First-principles data

a-InGaZnO₄ (cooling rate 270 K/ps), Zn atom (bonded to 4 O; 3.58 Å from the defect) at an O vacancy (charge +2; the missing O was bonded to 1 In, 1 Ga and 1 Zn; nearest metals Zn at 1.7 Å, In at 2.1 Å, Ga at 2.9 Å, Zn at 3.2 Å and Zn at 3.5 Å)
functional: HSE06 on r2SCAN geometries
remark: such values missed their lab check; a learned potential made the glass; includes a lasting rearrangement of the glass
⁶⁷Zn quadrupolar coupling constant C_Q: -19.7 MHz